Simulation summary

r2SCAN on HSE06 geometries gives F_O–Al_Hf in ordered Hf0.5Zr0.5O2 (Pc, #7) (polar orthorhombic phase, Hf and Zr in alternate (001) planes, charge -1, spin 1/2, on the O site with 2 Hf and 1 Zr at a mean 2.11 Å, about C1 symmetry, nucleus: Al with 5 O at 1.89 to 2.00 Å and 1 F at 1.93 Å, part of the defect, 4.05 Å from the atom with the most spin) (remark: the isotropic part lacks core polarization) an isotropic ²⁷Al hyperfine coupling a of 0.80 MHz and an axial ²⁷Al hyperfine coupling b (A∥ = a + 2b) of 0.21 MHz.

ωB97X-D3(BJ) predicts that gaseous ZrPh(OMe)3⁻ (doublet, anion of: trimethoxo(phenyl)zirconium) (remark: the ion is at best metastable) has a Zr-C distance (center to ligand) of 2.324 Å, a Zr-O distance (center to ligand) of 2.003 Å, a smallest C-Zr-O angle of 91 degrees, a largest C-Zr-O angle of 132 degrees, a smallest O-Zr-O angle of 102 degrees and a largest O-Zr-O angle of 146 degrees.

PBEsol gives the band of the O-H stretch of weakly hydrogen-bonded OH bonded to Si (one mode per cell) at the reacting site before the step O-SiH2I* + H2O → O-SiH2(OH)* + HI (earlier: SiH2I2 binds at O-H and loses I as HI) on α-cristobalite SiO2(101) surface with 4.9 single silanol groups per nm² (slab model with a cell area of 1.6 nm²) a mean length of the stretching bonds of 0.982 Å.

r2SCAN+rVV10 on rev-vdW-DF2 geometries gives an ordered monolayer of the thiol C6HF5S (R-SH → RS* + ½ H2, R = pentafluorophenyl) on clean nickel (111) surface (remark: this kind of calculation missed its lab check; at one density or more, a lower structure may have been missed) a packing density with the lowest energy per molecule (out of 2.75, 3.21 and 3.85) of 3.21 molecules/nm².

dielectric-dependent r2SCAN hybrid on r2SCAN geometries gives O_i at the As core of the Lomer edge dislocation in gallium arsenide (F-43m, #216) (Burgers vector 1/2⟨110⟩, line along ⟨110⟩, glide plane (001), core structure: 5/7 ring, one defect per 16.0 Å of line) (remark: the same calculation in r2SCAN missed its lab check in Si; may be much too strong, as the cell's other dislocations add to the shear; includes the potential of a charged line, which depends on the cell; the crystal between the cell's cores is strongly sheared) a binding energy to the dislocation (positive if they attract, Fermi level 47% of the way up the gap, charge -2 at the core and 0 in the bulk) of 1.75 eV.

rev-vdW-DF2 predicts that the band of the skeletal bend at CH bonded to two C and Pt (mixed with the rock of CH2 bonded to C and Ru; antisymmetric Pt-C stretch of CH3 bonded to Pt; one mode per cell) at the reacting site after the step Pt(MeCp)Me3 → C9H15Pt* + H* (Pt(MeCp)Me3 dissociates at a C-H bond of the ring's methyl) on Ru(0001), with a quarter layer of O in hcp hollows (2×2) (1.0 nm² cell) (remark: such values missed their lab check in r2SCAN+rVV10; the product may have lower forms) has a harmonic wavenumber of 552 cm-1.

LAK on r2SCAN geometries gives an O atom (bonded to 1 In and 2 Ga; 2.88 Å from the defect) at an O vacancy with one H 2.3 Å away (charge +1; as H on metal; the missing O was bonded to 1 In, 1 Ga and 1 Zn; the metals nearest to the vacant site are In at 2.1 Å, Zn at 2.4 Å, Ga at 3.3 Å, In at 3.5 Å and Zn at 3.7 Å) in a-InGaZnO4 (low density, 5.24 g/cc) (remark: such values missed their lab check; a learned potential made the glass; includes a lasting rearrangement of the glass) a quadrupole coupling C_Q of ¹⁷O of 4.81 MHz.

r2SCAN predicts that vacancy-mediated migration of Sn in rhodium aluminide (Pm-3m, #221) (substitutional on the Al site, paired with V_Al) (remark: not checked against measurements; activation energies built on it missed their lab check) has a migration barrier (in all three dimensions) of 2.39 eV and a top of the highest hop in which the guest moves (above the lowest guest-vacancy pair) of 2.39 eV.

HISS gives C_Al in α-aluminum oxide (R-3c, #167) (M_tot = 2 μ_B at q = +3, M_tot = 1 μ_B at q = +2) (remark: such values missed their lab check) a relaxation energy (charge +3, from the geometry of charge +2) of 1.51 eV, a Huang Rhys factor (charge +3, from the geometry of charge +2) of 22, an effective phonon energy (charge +3, along the +3/+2 configuration coordinate) of 59 meV, a relaxation energy (charge +2, from the geometry of charge +3) of 1.63 eV, a Huang Rhys factor (charge +2, from the geometry of charge +3) of 23 and an effective phonon energy (charge +2, along the +3/+2 configuration coordinate) of 64 meV.

CCSD(T)//ωB97X-D3(BJ) gives the gas-phase ion-pair formation e⁻ + ZnMe2(OMe2) → ZnMe(OMe2)⁺ + CH3⁻ + e⁻ (remark: not checked against measurements) a thermochemical threshold energy at 0 K of 8.32 eV.

HSE06 predicts that Al substitution for Hf at the (011) twin boundary in m-HfO2 (charge number -1, interfacial solute concentration of one atom per 1.13 nm^2) (remark: not checked against measurements; no finite-size charge correction; the two grains differ in potential) has a segregation energy from a substitutional site in bulk HfO2 (negative if bound) (most stable site) of -1.49 eV.

optB86b-vdW on r2SCAN geometries gives dissolved W in TaN (P-62m) (rich limits set by the pure elements or spontaneous vacancies, ignoring other compounds) (remark: not checked against measurements; may not be converged with the cell's size; this route is in doubt) an equilibrium activation energy of diffusion as an interstitial, from its most stable site (Ta-rich) of 10.25 eV and an equilibrium activation energy of diffusion as an interstitial, from its most stable site (N-rich) of 12.93 eV.